First-principles data

- La2YInO6 (space group P21/c), holes: HSE06+SOC Seebeck coefficient α for a doping density of 1e+18/cm³ at 300 K 615 μV K⁻¹, Seebeck coefficient α for a doping density of 1e+19/cm³ at 300 K 420 μV K⁻¹, Seebeck coefficient α for a doping density of 1e+20/cm³ at 300 K 253 μV K⁻¹, Seebeck coefficient α for a doping density of 1e+21/cm³ at 300 K 125 μV K⁻¹
- tetragonal PdS, n-type carriers: r2SCAN+SOC (remark: The undoped crystal's own electrons and holes change the coefficient by 10 μV/K or more up to 10¹⁸ per cm³ at 300 K, up to 10¹⁹ at 600 K and up to 10²⁰ at 900 K, and the second set's often at heavier doping and lower temperature too. Those values hang on the gap, and on giving electrons and holes the same relaxation time. r2SCAN usually makes a gap too narrow. HSE06 gives these bands a gap of 0.87 eV) Seebeck coefficient α for a doping density of 1e+18/cm³ at 300 K -208 μV K⁻¹, Seebeck coefficient α for a doping density of 1e+19/cm³ at 300 K -191 μV K⁻¹, Seebeck coefficient α for a doping density of 1e+20/cm³ at 300 K -62 μV K⁻¹
- strontium lanthanum oxide (SrLa2O4) (space group Fd-3m, cubic), n-type carriers: r2SCAN+SOC Seebeck coefficient α for a doping density of 1e+18/cm³ at 300 K -413 μV K⁻¹, Seebeck coefficient α for a doping density of 1e+19/cm³ at 300 K -224 μV K⁻¹, Seebeck coefficient α for a doping density of 1e+20/cm³ at 300 K -106 μV K⁻¹, Seebeck coefficient α for a doping density of 1e+21/cm³ at 300 K -47 μV K⁻¹
- ordered CdGe0.5Si0.5P2 (space group I-4, tetragonal), p-type transport: HSE06+SOC Seebeck coefficient α for a doping density of 1e+18/cm³ at 300 K 421 μV K⁻¹, Seebeck coefficient α for a doping density of 1e+19/cm³ at 300 K 247 μV K⁻¹, Seebeck coefficient α for a doping density of 1e+20/cm³ at 300 K 140 μV K⁻¹, Seebeck coefficient α for a doping density of 1e+21/cm³ at 300 K 63 μV K⁻¹
- Ba2SiS4 (space group Pnma), holes: HSE06+SOC Seebeck coefficient α for a doping density of 1e+18/cm³ at 300 K 672 μV K⁻¹, Seebeck coefficient α for a doping density of 1e+19/cm³ at 300 K 474 μV K⁻¹, Seebeck coefficient α for a doping density of 1e+20/cm³ at 300 K 278 μV K⁻¹, Seebeck coefficient α for a doping density of 1e+21/cm³ at 300 K 100 μV K⁻¹
- Sr-Ga-Sn compound SrGaSn (space group P63/mmc, hexagonal), n-type carriers: HSE06+SOC Seebeck coefficient α for a doping density of 1e+18/cm³ at 300 K -5 μV K⁻¹, Seebeck coefficient α for a doping density of 1e+19/cm³ at 300 K -5 μV K⁻¹, Seebeck coefficient α for a doping density of 1e+20/cm³ at 300 K -7 μV K⁻¹, Seebeck coefficient α for a doping density of 1e+21/cm³ at 300 K -15 μV K⁻¹
- ordered BaZr0.75Ti0.25O3 (space group I4mm, tetragonal), n-type carriers: HSE06+SOC Seebeck coefficient α for a doping density of 1e+18/cm³ at 300 K -537 μV K⁻¹, Seebeck coefficient α for a doping density of 1e+19/cm³ at 300 K -344 μV K⁻¹, Seebeck coefficient α for a doping density of 1e+20/cm³ at 300 K -179 μV K⁻¹, Seebeck coefficient α for a doping density of 1e+21/cm³ at 300 K -63 μV K⁻¹
- As2 Bi4 S3 (space group P-3m1, trigonal), p-type transport: r2SCAN+SOC (remark: The undoped crystal's own electrons and holes change the coefficient by 10 μV/K or more up to 10¹⁹ per cm³ at 300 K, up to 10²⁰ at 600 K and up to 10²⁰ at 900 K, and the second set's often at heavier doping and lower temperature too. Those values hang on the gap, and on giving electrons and holes the same relaxation time. r2SCAN usually makes a gap too narrow. HSE06 gives these bands a gap of 0.10 eV) Seebeck coefficient α for a doping density of 1e+18/cm³ at 300 K 69 μV K⁻¹, Seebeck coefficient α for a doping density of 1e+19/cm³ at 300 K 191 μV K⁻¹, Seebeck coefficient α for a doping density of 1e+20/cm³ at 300 K 153 μV K⁻¹, Seebeck coefficient α for a doping density of 1e+21/cm³ at 300 K 68 μV K⁻¹